Formula  System  Theory  Remark  Optical permittivity along a  Optical permittivity along b  Optical permittivity along c
SrZrO3 perovskite containing 1 strontium vacancy and 1 oxygen vacancy per 8 formula units  lowest-energy configuration found, zero stress, space group Pm, pseudocubic axes with a ≤ b ≤ c  LDA  the same calculation in PBEsol on the r2SCAN+rVV10 structure missed its lab check  4.53  4.58  4.40
anatase TiO2 with 1 Zn for Ti and 2 Sb for Ti in 16 formula units  lowest arrangement found, stress-free, space group C2, the ideal anatase cell's axes a ≤ b  PBEsol  the same calculation in PBEsol on the r2SCAN+rVV10 structure missed its lab check  6.15  6.15  5.79